DFT results

| Formula | Case | Method | Shortest bond from adsorbate Al to surface S [Å] | Largest change in Al-Cl bond length on adsorption [Å] | Largest change in Al-C bond length on adsorption [Å] | Largest change in C-H bond length on adsorption [Å] |
|---|---|---|---|---|---|---|
| AlMeCl2 adsorbed on a free monolayer of MoS2 | coverage 0.72 per nm², intact | r2SCAN+rVV10 | 2.63 | 0.030 | 0.010 | 0.003 |